First-principles data

Within BEEF-vdW, Au3In (No. 123) is found to have a formation energy of -0.08 eV per atom.
LuTi2Al3Ga (No. 42) was studied in DFT-LDA (remark: doubtful: it includes the strain energy of another functional's geometry), where its formation energy equals -0.46 eV per atom.